CaY8 in I4/mmm, tetragonal, (1 1 0) surface, 22.6 Å thin film; BEEF-vdW; vacuum work function: 2.94 eV